crystal; symmetry; case; functional; average distance from Bi to its 5 nearest neighbors [Å]
In2Au4BiSb; Amm2; 1 + 1 superlattice; r2SCAN meta-GGA; 2.977
HfBiSb; Pma2; 2 + 2 superlattice; r2SCAN meta-GGA; 3.075